vdW-DF-cx run on RuW2C2N (Amm2) finished: calculated band gap = 0.00 eV
HSE06 hybrid DFT run on PtAu2 (No. 12), uniaxial strain ε = -2.4% along [100] finished: calculated band gap = 0.00 eV
rVV10 run on Ca2LaC2 (No. 166), fixed Ca2LaN2 cell finished: calculated band gap = 0.00 eV
optB88-vdW run on rock salt BaO, -1.2% isotropic strain within the (001) plane finished: calculated band gap = 2.00 eV [measured: unstrained BaO (NaCl structure, Fm-3m): band gap 3.98 eV (2 K, direct, at X)]
HSE06 hybrid DFT run on Ra2ZnTeO6 (Fm-3m) finished: calculated band gap = 2.38 eV
optB88-vdW run on Mg3Zn3SiO8 (C2/m) finished: calculated band gap = 2.42 eV
r2SCAN0 run on In2TlAl2Sb5 (Imm2) finished: calculated band gap = 1.20 eV
HSE06 hybrid DFT run on RuPSe (No. 14), +2.25% biaxial (001) strain at constant perpendicular cell length finished: calculated band gap = 1.06 eV
GGA-PBEsol run on SrPb2Br5Cl (No. 8), fixed CaPb2Br5Cl cell finished: calculated band gap = 3.26 eV
MS0 run on Al2B2N2SbAs (No. 8) finished: calculated band gap = 0.00 eV
r2SCAN meta-GGA run on Cu3Ga (No. 221) finished: calculated band gap = 0.00 eV
GGA-PBEsol run on Si4GeSn3 (Cm), -1% uniaxial strain along [100] finished: calculated band gap = 0.00 eV
HSE12 run on Rb2TeO2F4 (No. 87), uniaxial strain ε = -2.4% along [001] finished: calculated band gap = 5.84 eV
r2SCAN+SOC run on HfNbN2 (No. 164), (2,2) superlattice finished: calculated band gap = 0.00 eV
HSE06 hybrid DFT run on Sc2AlN3 (No. 71), P = 2.5 GPa finished: calculated band gap = 1.54 eV
HSE06+D3(BJ) run on TiTe3 (No. 11), P = 8 GPa finished: calculated band gap = 0.00 eV
HSE06 hybrid DFT run on CoNi3 (No. 166), +2.4% isotropic strain within the (0001) plane finished: calculated band gap = 0.00 eV
r2SCAN0 run on Sr3Al2As4 (No. 12) finished: calculated band gap = 1.41 eV
HSE06 hybrid DFT run on SrZn2P (I-4m2), on the lattice of SrAu2P finished: calculated band gap = 0.00 eV
HSEsol run on Nb4ZnAlC2 (No. 187) finished: calculated band gap = 0.00 eV
PBEsol+D3(BJ) run on AgCuSb (No. 216) finished: calculated band gap = 0.00 eV
HSE06 hybrid DFT run on MgZnO2 (No. 141), -2.25% isotropic strain within the (001) plane finished: calculated band gap = 3.59 eV [measured: Mg0.5Zn0.5O (alloy): band gap 4.5 eV (film, metastable solid solution)]
HSE06 hybrid DFT run on CrTiSi3C5 (No. 156) finished: calculated band gap = 0.87 eV
MGGAC run on CsGeSbI6 (No. 149), P = 3 GPa finished: calculated band gap = 2.61 eV